DFT results

compound & space group & case & method & remark & result \\
\hline
Al vacancy defect on the CrB-type HfAl(111) surface terminated by both Al and Hf atoms & - & bulk-terminated, minimum-surface-energy termination & DFT-PBEsol & not checked against measurements & effective formation energy E$_{f}$,eff at T = 300 °C, referenced to the stoichiometric bulk 0.94 eV \\
RhSi (rhodium silicide) & P2$_{1}$3 & $\mathrm{V_{Si}}$ & RPBE & the same calculation in r2SCAN missed its lab check on diffusion in compounds & E$_{f}$,eff (300 °C, stoichiometric composition) 1.02 eV \\
adsorbed titanium atom on the Si/Ti-terminated (001) facet of TiSi$_{2}$ in the C49 structure & - & non-reconstructed surface & DFT-r2SCAN & not checked against measurements; its lowest form is Ti on Si's site plus Si adatom; uses lower magnetic states in which it wasn't relaxed; this ideal face wouldn't be stable in equilibrium & effective formation energy E$_{f}$,eff at T = 300 °C, referenced to the stoichiometric bulk 1.59 eV \\
Ca adatom on CaSi(010) (CrB prototype, Ca-terminated) & - & bulk-terminated, minimum-surface-energy termination & DFT-PBEsol & not checked against measurements & effective formation energy E$_{f}$,eff at T = 300 °C, referenced to the stoichiometric bulk 1.70 eV \\
PdSi (palladium silicide) & Pnma & $\mathrm{Si_{i}}$ & DFT-PBEsol & not checked against measurements; its lowest form is Si on Pd's site plus Pd interstitial & E$_{f}$,eff (300 °C, stoichiometric composition) 2.65 eV; association energy (Si on Pd's site and Pd interstitial, positive means attraction) 1.03 eV \\
the Rh adatom on Al-terminated CsCl-type RhAl(100) & - & ideal cut, lowest-energy termination & DFT-PBEsol & not checked against measurements; this ideal face wouldn't be stable in equilibrium & effective formation energy E$_{f}$,eff at T = 300 °C, referenced to the stoichiometric bulk -0.17 eV \\
Al-Lu compound Al$_{3}$Lu & Pm$\bar{3}$m & $\mathrm{V_{Lu}}$ & RPBE & the same calculation in r2SCAN missed its lab check on diffusion in compounds & E$_{f}$,eff (300 °C, stoichiometric composition) 1.10 eV \\
Al-Ta compound Al$_{3}$Ta & I4/mmm & $\mathrm{V_{Ta}}$, TiAl3 prototype, Pearson symbol tI8 & DFT-PBEsol & the same calculation in r2SCAN missed its lab check on diffusion in compounds & E$_{f}$,eff (300 °C, stoichiometric composition) 1.29 eV \\